Computed values

At the PBE level, tetragonal Al2CoPt [P4/mmm] (on the lattice of CoNiAl2) shows a mean nearest-neighbour distance of 2.456 angstrom and a mean Pt-site bond distance (CN = 8) of 2.569 angstrom.
At the LDA level, trigonal CdO2Zn [P3m1] shows a volume of 14 A^3/atom.